DFT results

ZB GaAs, O(As) | DFT-HSE06 (remark: the host may rearrange around O_As(-1)) | transition level above valence band (+1/-1) 0.97 eV | transition level below conduction band (+1/-1) 0.38 eV